DFT results

crystal	case	theory	remark	Hf 4f7/2 core-electron binding energy (CEBE) from the adsorbate-free substrate's vacuum level on a scale anchored to one measured line [eV]
amorphous HfO2 with 6.7 OH per nm²	surface Hf atom (bonded to 6 O, and to C of the adsorbate; 3.3 Å below the adsorbate-free surface's top heavy atom) beside intact adsorbed CO, coverage 0.84 per nm²	PBEsol ΔSCF on r²SCAN+rVV10 geometries	its lab check passed, but had no case like this; one small patch, and a learned potential made the glass; its calibration, in a metal, may not carry over; less sure for a transition metal in a compound	20.45